Computed values

When Al2 Li2 S3 Se1 in C2 is calculated with r2SCAN, the calculated band gap is 3.83 eV. When HfTi3V2Si4Ge2 in Pmm2 is calculated with TM, the energy of formation is -0.53 eV/atom. When Al2 B1 Ga1 P4(11-20) surface in P3m1 (9.2 Å thick film) is calculated with r2SCAN, the electron affinity is 3.96 eV. When As substituting for S (site 4 of 4) in Pb6SnS7 in Immm (1 in 14) is calculated with LDA, the substitution energy is 1.35 eV. We ran rVV10 on Mo2 Se8 Ti1 W1 in Pmm2 and found that its density of states within about 0.4 eV of the Fermi level is 0.401 states/eV per atom. We ran PBEsol+DMFT on the (110) surface of ScCoPdAl in F-43m (8.7 Å film) and found that its largest lasting moment of a d shell in the paramagnet is 0.342 μB, its largest instantaneous moment of a d shell is 1.442 μB and its mass enhancement of the quasiparticles is 1.339. When a neutral missing nickel atom in As2 Ba1 Ir1 Ni1 in I-4m2 (cell size N_atoms = 25) is calculated with OFR2, the density of states within about 0.4 eV of the Fermi level is 0.789 states/eV per atom. We ran HSE06 on Cu1 Ga2 La1 Pt4(11-20) surface in R-3m (10.6 Å thick film) and found that its calculated band gap is 0.00 eV. When a neutral missing bismuth atom in Bi1 In1 in I4/m (cell size N_atoms = 24) is calculated with r2SCAN, the mean outward shift of the defect site's first shell of neighbours is 0.079 Å and the largest shift of a host atom is 0.395 Å. When neutral interstitial hydrogen in Ca1 Pd2 Sc2 in P4/mbm (cell size N_atoms = 30) is calculated with PBEsol, the density of states within about 0.4 eV of the Fermi level is 0.814 states/eV per atom. When a neutral As vacancy (next to 4 As, 4 Nb and 1 Ti) in TiNbSi2As2 in P4mm (24-atom cell) is calculated with HSE06, the density of states within about 0.4 eV of the Fermi level is 0.309 states/eV per atom. We ran LDA on substitutional chlorine on the sulfur site in S1 Te1 W1 in F-43m (1-in-16 replacement) (remark: doubtful: the cells may differ in a second way, such as a distortion that only some of them made, so their differences needn't come from the stated change) and found that its density of states within about 0.4 eV of the Fermi level is 0.645 states/eV per atom. When Li1 Mg1 Pd9 W1 in I4/mmm is calculated with HSE06, the volume is 14.9 Å³/atom. When the (101) surface of Ir2PdGa3 in P4/mmm (11.2 Å film) is calculated with HSE06, the calculated band gap is 0.00 eV. We ran HSE06 on Ta3W3Mo in Cm and found that its density of states within about 0.4 eV of the Fermi level is 0.532 states/eV per atom. We ran PBEsol on the (11-20) surface of La3BiS2 in P-3m1 (8.6 Å film) and found that its density of states within about 0.2 eV of the Fermi level is 0.618 states/eV per atom.